Simulation summary

PBEsol on HSE06 geometries predicts that Nb at the Hf position complexed with interstitial O (Nb_Hf–O_i) in monoclinic hafnium(IV) oxide (#14) (charge -2, spin 1/2, about C1 symmetry, nucleus: O with 2 Hf at 2.07 to 2.16 Å, 1 Nb at 2.08 Å and 2 O at 2.31 to 2.37 Å, part of the defect, 2.08 Å from the atom with the most spin) has a ¹⁷O Fermi contact term of -1.19 MHz, a ¹⁷O anisotropic HFCC A_aniso (A∥ = A_iso + 2A_aniso) of -5.07 MHz, a ¹⁷O quadrupole coupling constant of 1.91 MHz and a spin-up minus spin-down electron count in the atom's Voronoi cell of 0.035 electrons.